Simulation summary

r2SCAN predicts that Li3YAs2 (lithium yttrium arsenide) in P-3m1 has a calculated density of 4.116 g/cc, a ⟨dNN⟩ of 2.624 angstrom, a length of lattice vector a of 4.222 angstrom, a cell parameter along the c axis of 6.783 angstrom and an average Y-site bond length (14 nearest neighbors) of 3.224 angstrom.